First-principles data

With r²SCAN+rVV10, we obtain for La3BiN in P63/mmc an electronic density of states N(EF) with SO coupling of 0.65 per eV per atom.